Ta2NbAsP2 (Amm2)
functional: r2SCAN+SOC
electronic DOS in a window of about ±0.2 eV centered on the Fermi energy: 0.153 states/eV per atom